With r²SCAN, we obtain for Ti₈CN₄ [P4̄m2, tetragonal] a cell volume per atom of 11.7 A^3/atom.
With r²SCAN, we obtain for SrCu4Ga2 [I4/mmm] a density of 7.28 g/cm3, a formation energy with respect to competing phases of 147 meV per atom, an energy of cohesion of 3.40 eV per atom and a density of states at the Fermi energy of 0.36 per eV per atom.
Calculations on Be26SbSe27 [F-43m] with r²SCAN yield a ΔH_f of -0.83 eV per atom.
Calculations on Cr2B3 [Cmcm] with GGA-PBEsol yield a density of 5.93 g/cm3, a formation energy with respect to competing phases of 31 meV per atom and a density of states at the Fermi energy of 0.65 per eV per atom. In the lab, Cr2B3 (Cmcm) shows a density of 5.6 g/cm³ (orthorhombic).
Calculations on the (101̄1) facet of InSnS₃ [P3̄1m, trigonal] with r²SCAN+rVV10 yield a surface formation energy of 0.25 J/m2.
With r²SCAN+U, we obtain for monoclinic Fe₂(SO₄)₃ a maximum local magnetic moment of 4.06 Bohr magnetons, a magnetization of 0.00 T and an E(lowest non-FM order) − E(FM) of -16 meV per magnetic atom. Measurements on it find an ordered moment of 4.52 μB (monoclinic, for Fe, 4.2 K, both Fe sites constrained equal, powder neutron diffraction).
With the study of doping limits (r²SCAN, against HSE06's band edges), we obtain for BaCu2Se2 [Pnma] a depth of the n-type pinning level below the bottom of the conduction band of 1.28 eV, a p-type pinning energy relative to the VBM of -0.60 eV and a max(n-type doping limit below CBM, p-type doping limit above VBM) of 1.28 eV.
Calculations on P on S's site in Cd4ZnS5 [R3m] with the study of a defect (r²SCAN, along one configuration coordinate) yield a defect electron-phonon coupling strength (Huang-Rhys S) of 14.0 and a room-temperature linewidth of the acceptor emission band of 0.35 eV.
Calculations on NdCu₂Mn₅O₁₂ [Immm, orthorhombic] with r²SCAN yield a ΔH_f of -2.05 eV per atom.
Calculations on τ-boride V₂Co₂₁B₆ with r²SCAN yield a density of 8.37 g/cm3, a formation energy with respect to competing phases of 40 meV per atom, an energy of cohesion of 5.19 eV per atom and a density of states at the Fermi energy of 0.71 per eV per atom.
With r²SCAN+rVV10, we obtain for Au2O(SeO3)2 [Pba2] a magnetization M of 0.00 μ_B/atom.
Calculations on HfMn₆GaGe₅ [P6mm, hexagonal] with r²SCAN yield a density of 8.51 g/cm3, a formation energy with respect to competing phases of 30 meV per atom, an energy of cohesion of 3.94 eV per atom and a density of states at the Fermi energy of 0.31 per eV per atom.
With HSE, we obtain for SrCaLaBiO₆ [Pc, monoclinic] a calculated direct band gap of 4.13 eV and a calculated band gap including spin-orbit coupling of 3.94 eV.
With the RPA on parting layers (on PBEsol's orbitals, with r²SCAN+rVV10's spacing and relaxation), we obtain for Li₂CeCl₆ [P3̄1m, trigonal] an exfoliation energy in the random phase approximation of 9.1 meV Å⁻².
With r²SCAN, we obtain for an interstitial hydrogen atom in HfZr₂C₂ [C2/c, monoclinic] a binding energy for single-H insertion of 0.90 eV, a relaxation volume of one H interstitial of -0.2 Å3 and a ΔM_tot of the cell on adding one H atom of 0.00 Bohr magnetons.
Calculations on GaSiO3 [P43212] with r²SCAN+rVV10 yield a density of 3.23 g/cm3, a formation energy with respect to competing phases of 186 meV per atom and an energy of cohesion of 5.64 eV per atom.